We ran HSE06 ΔSCF on r2SCAN+rVV10 geometries on a Si atom (in a molecule with no bond to the surface; bonded to 2 N and 2 C) of intact adsorbed SiMe2(NMe2)2 on hydroxylated α-cristobalite SiO2(101) (single silanols, 4.9 OH/nm²) (surface coverage 0.61 nm⁻²) (remark: not checked against measurements) and found that its silicon 2p3/2 binding energy minus that of silicon bonded to 2 nitrogen and 2 carbon atoms in gaseous SiMe2(NMe2)2 is 0.53 eV.